Simulation summary

* hydroxylated monoclinic ZrO₂ (1̄11) surface with a bridging OH density of 4.5 nm⁻², reaction [C4H9S]* + MoO2Cl2 → Cl* + [C4H9S]MoO2Cl at a full inhibitor layer of butanethiol (bound by BuSH + OH* → C4H9S* + H2O; 3.0 per nm²), less one molecule per cell,, at a gas pressure of 10 Pa, in a 1.33 nm² simulation cell: transition-state theory on rev-vdW-DF2//r2SCAN+rVV10 (remark: not checked against measurements; no saddle was found; the products lie above the transition state; with estimated vibrations) log10 of the reaction probability per impingement at T = 400 °C -0.1
* OH-terminated amorphous TiO₂ (4.1 OH nm⁻²), reaction O-H* + Hf(NMe2)4 → O-Hf(NMe2)3* + HNMe2 (Hf(NMe2)4 = tetrakis(dimethylamido)hafnium) at a full inhibitor layer of (dimethylamino)trimethylsilane (bound by SiMe3(NMe2) + H* → SiC3H9* + C2H7N; 3.4 per nm²), less one molecule per cell,, at a gas pressure of 10 Pa, in a 1.46 nm² simulation cell: transition-state theory on r2SCAN+rVV10 (remark: not checked against measurements; one patch of a glass that a learned potential made; with estimated vibrations) log10 of the reaction probability per impingement at T = 250 °C -1.7
* gas-phase abstraction reaction of ZnCl₂ with SiCl₃ to give ZnCl and SiCl₄: transition-state theory with Eckart tunneling on ωB97M-V//ωB97X-D3(BJ) log10 per-collision reaction probability (HPL, 100 °C) -6.5, log10 per-collision reaction probability (HPL, 200 °C) -6.1, log10 per-collision reaction probability (HPL, 300 °C) -5.8, log10 per-collision reaction probability (HPL, 400 °C) -5.6
* gas-phase ligand exchange Ir(MeCp)(chd) + AlH3 → IrH(chd) + AlH2(MeCp), chd: 1,3-cyclohexadiene: transition-state theory with Eckart tunneling on ωB97M-V//ωB97X-D3(BJ) (remark: not checked against measurements; in ωB97M-V at 300 °C it's limited by the products' separation, so only an upper bound) log10 per-collision reaction probability (HPL, 100 °C) -20.1, log10 per-collision reaction probability (HPL, 200 °C) -15.2, log10 per-collision reaction probability (HPL, 300 °C) -12.1, log10 per-collision reaction probability (HPL, 400 °C) -9.9
* gas-phase reaction Ru(EtCp)(dmpd) + C6H5OH → Ru(OC6H5)(EtCp) + Hdmpd, second reactant: a molecular model of a phenolic hydroxyl; surface modeled: an oxidised carbon mask, or a resist; Hdmpd: 2,4-dimethyl-1,3-pentadiene, dmpd: 2,4-dimethylpentadienyl: transition-state theory with Eckart tunneling on ωB97M-V//ωB97X-D3(BJ) (remark: not checked against measurements; part of the path wasn't followed, so the barrier may be higher) log10 per-collision reaction probability (HPL, 100 °C) -17.8, log10 per-collision reaction probability (HPL, 200 °C) -14.6, log10 per-collision reaction probability (HPL, 300 °C) -13.3, log10 per-collision reaction probability (HPL, 400 °C) -12.3
* clean tungsten (110) surface, reaction Et2S2 → C2H5S* + C2H5S* (Et2S2 = diethyl disulfide), at a gas pressure of 10 Pa, in a 1.13 nm² simulation cell: transition-state theory on rev-vdW-DF2//r2SCAN+rVV10 (remark: this method missed its lab check on sticking probabilities; a lower, reacted state exists; an upper limit; no saddle was found) log10 of the reaction probability per impingement at T = 250 °C 0.0
* ligand redistribution Rh(CH₂CHCH₂)₃(g) + AlH(CH₃)₂(g) → RhH(CH₂CHCH₂)₂(g) + Al(CH₂CHCH₂)(CH₃)₂(g): transition-state theory with Eckart tunneling on ωB97M-V//ωB97X-D3(BJ) (remark: not checked against measurements) log10 per-collision reaction probability (HPL, 100 °C) -8.6, log10 per-collision reaction probability (HPL, 200 °C) -8.1, log10 per-collision reaction probability (HPL, 300 °C) -7.8, log10 per-collision reaction probability (HPL, 400 °C) -7.6
* gas-phase reaction MoOCl4 + Si(OOH)(OSiH3)3 → MoO(OOSi(OSiH3)3)Cl3 + HCl, second reactant: a molecular model of a hydroperoxide; surface modeled: silica: transition-state theory with Eckart tunneling on ωB97M-V//ωB97X-D3(BJ) (remark: not checked against measurements) log10 per-collision reaction probability (HPL, 100 °C) -8.7, log10 per-collision reaction probability (HPL, 200 °C) -8.4, log10 per-collision reaction probability (HPL, 300 °C) -8.2, log10 per-collision reaction probability (HPL, 400 °C) -8.1
* bare amorphous HfO₂ surface, reaction MoCl5 → MoCl4* + Cl*, at a gas pressure of 10 Pa, in a 1.19 nm² simulation cell: transition-state theory on r2SCAN+rVV10 (remark: this method missed its lab check on sticking probabilities; an upper limit; no saddle was found; one patch of a glass that a learned potential made) log10 of the reaction probability per impingement at T = 250 °C 0.0
* the gas-phase protolysis ZrF4 + HCl → ZrClF3 + HF: transition-state theory with Eckart tunneling on ωB97M-V//ωB97X-D3(BJ) (remark: this method missed its lab check on rates) log10 per-collision reaction probability (HPL, 100 °C) -5.6, log10 per-collision reaction probability (HPL, 200 °C) -5.1, log10 per-collision reaction probability (HPL, 300 °C) -4.8, log10 per-collision reaction probability (HPL, 400 °C) -4.6
* gas-phase oxidative addition Ir(acac)(CO)2 + N2H4 → Ir(acac)(NH2)2(CO)2, acac: acetylacetonate: transition-state theory with Eckart tunneling on ωB97M-V//ωB97X-D3(BJ) (remark: this method missed its lab check on rates; spin-contaminated; may be far slower at low pressure) log10 per-collision reaction probability (HPL, 100 °C) -34.5, log10 per-collision reaction probability (HPL, 200 °C) -28.3, log10 per-collision reaction probability (HPL, 300 °C) -24.2, log10 per-collision reaction probability (HPL, 400 °C) -21.3
* addition reaction MoOCl₃ + SiH₄ → MoH(SiH₃O)Cl₃ in the gas phase: transition-state theory with Eckart tunneling on ωB97M-V//ωB97X-D3(BJ) (remark: not checked against measurements; may be far slower at low pressure) log10 per-collision reaction probability (HPL, 100 °C) -14.8, log10 per-collision reaction probability (HPL, 200 °C) -12.7, log10 per-collision reaction probability (HPL, 300 °C) -11.3, log10 per-collision reaction probability (HPL, 400 °C) -10.2
* homogeneous gas reaction AlCl₃ + H → AlCl₂ + HCl (abstraction by H): transition-state theory with Eckart tunneling on ωB97M-V//ωB97X-D3(BJ) log10 per-collision reaction probability (HPL, 100 °C) -11.0, log10 per-collision reaction probability (HPL, 200 °C) -9.1, log10 per-collision reaction probability (HPL, 300 °C) -7.8, log10 per-collision reaction probability (HPL, 400 °C) -6.9
* the gas-phase silylation Ga(CH3)3 + SiHCl3 → Ga(SiCl3)(CH3)2 + CH4: transition-state theory with Eckart tunneling on ωB97M-V//ωB97X-D3(BJ) (remark: not checked against measurements) log10 per-collision reaction probability (HPL, 100 °C) -23.6, log10 per-collision reaction probability (HPL, 200 °C) -19.8, log10 per-collision reaction probability (HPL, 300 °C) -17.3, log10 per-collision reaction probability (HPL, 400 °C) -15.5
* protonolysis reaction TiCl₄(g) + N₂H₄(g) → Ti(NH₂NH)Cl₃(g) + HCl(g): transition-state theory with Eckart tunneling on ωB97M-V//ωB97X-D3(BJ) (remark: this method missed its lab check on rates) log10 per-collision reaction probability (HPL, 100 °C) -6.7, log10 per-collision reaction probability (HPL, 200 °C) -6.3, log10 per-collision reaction probability (HPL, 300 °C) -6.1, log10 per-collision reaction probability (HPL, 400 °C) -5.9
* gas-phase protolysis Mo(CH2CHCH2)Cp(CO)2 + CH3OH → Mo(CH2CHCH2)(CH3O)(CO)2 + CpH: transition-state theory with Eckart tunneling on ωB97M-V//ωB97X-D3(BJ) (remark: this method missed its lab check on rates; part of the path wasn't followed, so the barrier may be higher) log10 per-collision reaction probability (HPL, 100 °C) -26.8, log10 per-collision reaction probability (HPL, 200 °C) -22.2, log10 per-collision reaction probability (HPL, 300 °C) -19.2, log10 per-collision reaction probability (HPL, 400 °C) -17.1
* ligand redistribution SiBr₄(g) + Zn(C₂H₅)₂(g) → SiBr₃CH₂CH₃(g) + Zn(C₂H₅)Br(g): transition-state theory with Eckart tunneling on ωB97M-V//ωB97X-D3(BJ) (remark: not checked against measurements) log10 per-collision reaction probability (HPL, 100 °C) -18.0, log10 per-collision reaction probability (HPL, 200 °C) -15.5, log10 per-collision reaction probability (HPL, 300 °C) -13.8, log10 per-collision reaction probability (HPL, 400 °C) -12.6
* model native oxide of W: a-WO₃, 4.1 OH nm⁻², reaction O-H* + Mo(NtBu)2(NMe2)2 → O-Mo(NtBu)2(NMe2)* + HNMe2 (Mo(NtBu)2(NMe2)2 = bis(tert-butylimido)bis(dimethylamido)molybdenum), at a gas pressure of 10 Pa, in a 1.46 nm² simulation cell: transition-state theory on rev-vdW-DF2//r2SCAN+rVV10 (remark: this method missed its lab check on sticking probabilities; an upper limit; no saddle was found; one patch of a glass that a learned potential made) log10 of the reaction probability per impingement at T = 250 °C 0.0
* gas-phase reaction Ru(cyclo[CHCHCHCHN])(EtCp) + Si(NH2)4 → Ru(NHSi(NH2)3)(EtCp) + cyclo[CHCHCHCHNH], second reactant: a molecular model of an amino group; surface modeled: silicon nitride: transition-state theory with Eckart tunneling on ωB97M-V//ωB97X-D3(BJ) (remark: not checked against measurements; another of the model's groups binds in the highest saddle, which may lie too low) log10 per-collision reaction probability (HPL, 100 °C) -19.4, log10 per-collision reaction probability (HPL, 200 °C) -16.6, log10 per-collision reaction probability (HPL, 300 °C) -14.8, log10 per-collision reaction probability (HPL, 400 °C) -13.5
* the gas-phase reaction Ru(chd)(CO)2 + C6H5OH → RuH(OC6H5)(chd)(CO)2, second reactant: a molecular model of a phenolic hydroxyl; surface modeled: an oxidised carbon mask, or a resist; chd: 1,3-cyclohexadiene: transition-state theory with Eckart tunneling on ωB97M-V//ωB97X-D3(BJ) (remark: not checked against measurements) log10 per-collision reaction probability (HPL, 100 °C) -16.4, log10 per-collision reaction probability (HPL, 200 °C) -14.5, log10 per-collision reaction probability (HPL, 300 °C) -13.2, log10 per-collision reaction probability (HPL, 400 °C) -12.3
* addition reaction MoO₂Cl₂ + SiH₄ → Mo(SiH₃O)(OH)Cl₂ in the gas phase: transition-state theory with Eckart tunneling on ωB97M-V//ωB97X-D3(BJ) (remark: not checked against measurements; needs a change of spin, so may be far slower; may be far slower at low pressure; a path in another spin may be far faster) log₁₀ reaction probability per collision (100 °C, singlet surface, high-pressure limit) -28.9, log₁₀ reaction probability per collision (200 °C, singlet surface, high-pressure limit) -23.8, log₁₀ reaction probability per collision (300 °C, singlet surface, high-pressure limit) -20.4, log₁₀ reaction probability per collision (400 °C, singlet surface, high-pressure limit) -18.0
* amorphous Si3N4 with 4.3 NH2 and 4.3 NH per nm², reaction [C5H7O2]* + Ru(PhEt)(Et-chd) → [C5H7O2]Ru(PhEt)* + Et-chd (Ru(PhEt)(Et-chd) = (1-ethyl-1,4-cyclohexadiene)(ethylbenzene)ruthenium) at a full inhibitor layer of acetylacetone (enol) (bound by Hacac + NH2* → C5H7O2* + NH3; 3.4 per nm²), 1.16 nm² cell, gas at 10 Pa: transition-state theory on optB88-vdW//r2SCAN+rVV10 (remark: not checked against measurements; from a constrained structure, not a true saddle; its edge-sharing tetrahedra may be unusually reactive; one patch of a glass that a learned potential made; the products lie above the transition state; the slab has a lower form; with estimated vibrations) log10 of the reaction probability per impingement at T = 250 °C -22.7
* the gas-phase ligand exchange AlH(CH3)2 + SiH2I2 → AlH(CH3)I + SiH2ICH3: transition-state theory with Eckart tunneling on ωB97M-V//ωB97X-D3(BJ) (remark: not checked against measurements) log10 per-collision reaction probability (HPL, 100 °C) -17.1, log10 per-collision reaction probability (HPL, 200 °C) -14.8, log10 per-collision reaction probability (HPL, 300 °C) -13.2, log10 per-collision reaction probability (HPL, 400 °C) -12.1
* gas-phase oxidative addition Ir(EtCp) + CH4 → IrH(EtCp)(CH3): transition-state theory with Eckart tunneling on ωB97M-V//ωB97X-D3(BJ) (remark: this method missed its lab check on rates; needs a change of spin, so may be far slower; overstated, as the saddle lies below the reactants; may be far slower at low pressure; strong spin-orbit coupling is left out) log₁₀ reaction probability per collision (100 °C, singlet surface, high-pressure limit) 0.0, log₁₀ reaction probability per collision (200 °C, singlet surface, high-pressure limit) -0.1, log₁₀ reaction probability per collision (300 °C, singlet surface, high-pressure limit) -0.6, log₁₀ reaction probability per collision (400 °C, singlet surface, high-pressure limit) -1.1